Calculated properties

- RaLi2SiS4 [I-42m, tetragonal]: r²SCAN+D4 frequency of the lowest Γ-point optical mode (negative values denote imaginary frequencies) 81.72 cm^-1, mean high-frequency relative permittivity 4.216, orientationally averaged refractive index in the long-wavelength limit 2.053, birefringence n∥ − n⊥ relative to the optic axis 0.018
- AlNiPtCo2Si [I2_12_12_1, orthorhombic], -1.5% biaxial strain parallel to (100): r2SCAN frequency of the lowest Γ-point optical mode (negative values denote imaginary frequencies) 93.58 cm^-1
- GaRhTiMg [F-43m, cubic]: PBEsol frequency of the lowest Γ-point optical mode (negative values denote imaginary frequencies) 168.4 cm^-1, mean high-frequency relative permittivity 23.42, orientation-averaged phonon thermal conductivity at 300 K 9.172 W/(m K), orientation-averaged phonon thermal conductivity at 300 K for isotopically pure material 9.270 W/(m K), orientationally averaged refractive index in the long-wavelength limit 4.839, birefringence n∥ − n⊥ relative to the optic axis 0.000
- Au3SeF2 [Immm, orthorhombic]: SevenNet-0 (machine-learned potential) frequency of the lowest Γ-point optical mode (negative values denote imaginary frequencies) -142.4 cm^-1
- AgTiB [Cmcm, orthorhombic], -1.2% biaxial strain parallel to (100): PBEsol frequency of the lowest Γ-point optical mode (negative values denote imaginary frequencies) 154.1 cm^-1
- K2RbGd3S6 [C2/m, monoclinic]: SevenNet-l3i5 (machine-learned potential) frequency of the lowest Γ-point optical mode (negative values denote imaginary frequencies) 71.96 cm^-1
- InY2 [P6_3/mmc, hexagonal], +2.4% [1-100] uniaxial strain, lateral dimensions fixed: HSE06 frequency of the lowest Γ-point optical mode (negative values denote imaginary frequencies) 67.14 cm^-1
- ZnCu2Br4 [P-42m, tetragonal], at a pressure of 3 GPa: AM05 frequency of the lowest Γ-point optical mode (negative values denote imaginary frequencies) 43.26 cm^-1
- AlMoTi2N2 [Imm2, orthorhombic], at a pressure of 12 GPa: PET-MAD-S 1.6 (machine-learned potential) frequency of the lowest Γ-point optical mode (negative values denote imaginary frequencies) 194.2 cm^-1
- YCsTe2 [P6_3/mmc, hexagonal]: r2SCAN frequency of the lowest Γ-point optical mode (negative values denote imaginary frequencies) 28.61 cm^-1, orientation-averaged phonon thermal conductivity at 300 K 1.846 W/(m K), lattice thermal conductivity perpendicular to the c axis at 300 K 2.127 W/(m K), c-axis κ_lat at 300 K 1.284 W/(m K), orientation-averaged phonon thermal conductivity at 300 K for isotopically pure material 1.853 W/(m K)
- D1a Ni4Mo: r2SCAN frequency of the lowest Γ-point optical mode (negative values denote imaginary frequencies) 203.9 cm^-1
- Ga4ZnAs4S [R3m, rhombohedral]: r2SCAN frequency of the lowest Γ-point optical mode (negative values denote imaginary frequencies) 44.99 cm^-1
- PtSn3S6Se2 [P3m1, trigonal], uniaxial strain ε = -1.2% along [11-20]: PET-OMat-S+D3(BJ) (machine-learned potential) frequency of the lowest Γ-point optical mode (negative values denote imaginary frequencies) 17.02 cm^-1
- Hg3Se2Te [Imm2]: PBEsol frequency of the lowest Γ-point optical mode (negative values denote imaginary frequencies) 20.53 cm^-1
- MgTiAu4 [Cmmm]: PBEsol frequency of the lowest Γ-point optical mode (negative values denote imaginary frequencies) 28.32 cm^-1
- NiSrTeO6 [P312, trigonal], +3.6% biaxial strain parallel to (0001): r2SCAN frequency of the lowest Γ-point optical mode (negative values denote imaginary frequencies) 124.0 cm^-1, mean high-frequency relative permittivity 5.040, orientationally averaged refractive index in the long-wavelength limit 2.245